crystal  symmetry  functional  result
Ca₂Ru₂Si  #71  r²SCAN  flat-surface solar absorptance 46 %; LSPR quality factor −ε′/ε″ (λ = 633 nm) 0.01; R(633 nm) 52 %; T_vis (daylight, 10 nm thick film) 34 %; polarization contrast in reflectance at 633 nm 23 points; ratio of the two largest principal plasma energies (smaller/larger) 0.99
MgCuAl  #62  r2SCAN+rVV10  flat-surface solar absorptance 25 %; LSPR quality factor −ε′/ε″ (λ = 633 nm) 0.48; R(633 nm) 67 %; T_vis (daylight, 10 nm thick film) 15 %; polarization contrast in reflectance at 633 nm 12 points; mean interband contribution to Im ε between 800 and 2500 nm 57.0